Task: estimate the DFT-r2SCAN result for Sc₃Ru₂Cu intermetallic (P4/mmm).
Answer: average volume per atom 17 Å^3/atom

Q: What does DFT-HSE06 give for the Sc₄BBi₂ (001) surface (I4/mmm) (22.4 Å slab)?
A: The vacuum work function is 2.8 eV.

Task: estimate the PBEsol+D3 result for the Ag₂CdSiS₂Se₂ (110) surface (Fmm2) (11.3 Å slab) (remark: doubtful: it includes the strain energy of another functional's geometry).
Answer: γ_surf 0.8 J m-2

Task: estimate the DFT-PBEsol result for the BaGaGeH (112̄0) surface (P3m1) (4.3 Å slab).
Answer: ionization potential 3.6 eV

Task: estimate the DFT-r2SCAN result for Zr substituting for Ti in Ti2IrCo (R-3m) (1 in 16).
Answer: density of states within about 0.4 eV of the Fermi energy 0.512 states/eV per atom, total spin moment per cell 0.082 μ_B and maximum local spin moment 1.577 μ_B

Task: estimate the rVV10 result for a neutral vacancy on the Br sublattice (V_{Br}) (site 2 of 2) in copper manganese bromide CuMnBr₆ (C2/m) (24-atom simulation cell).
Answer: density of states within about 0.4 eV of the Fermi energy 0.521 states/eV per atom, spin polarization near the Fermi level 27.28 %, total spin moment per cell 8.854 μ_B and maximum local spin moment 3.455 μ_B

Q: What does DFT-r2SCAN give for the (110) facet of hafnium titanium selenide HfTiSe₄ (Imma) (12.9 Å slab)?
A: The ionization potential is 5.6 eV.

Task: estimate the vdW-DF-cx result for Ni₂AgCuAl₆ intermetallic (P3m1).
Answer: density of states within about 0.2 eV of the Fermi energy 0.201 states/eV per atom